First-principles data

Within PET-OMat-S (machine-learned potential), Pd2Au8InSn (#2) (-2.25% biaxial strain in the (001) plane) is found to have an atomic volume of 18.1 Å³/atom.

AlRuNi2C (#123) was studied in hybrid DFT (HSE06), where its atomic volume equals 11.1 Å³/atom.

Sc3Pt2Ga (#71) (-0.5% biaxial strain in the (010) plane) was studied in SevenNet-0 (machine-learned potential), where its atomic volume equals 19.1 Å³/atom.

MgBeSi2As4 (I-4) (-1% biaxial strain in the (001) plane) was studied in DFT (LDA), where its atomic volume equals 20.4 Å³/atom.

VNb3C2N2 (#156) was studied in DFT (r2SCAN), where its atomic volume equals 10.6 Å³/atom.

Pt2GeSn (#51) was studied in DFT (r2SCAN), where its atomic volume equals 18.9 Å³/atom.

Sc2SnO (P63/mmc) was studied in OFR2, where its atomic volume equals 16.4 Å³/atom.

Co2Ni2AgAl5 (#10) (at 6 GPa) was studied in SevenNet-0 (machine-learned potential), where its atomic volume equals 12.3 Å³/atom.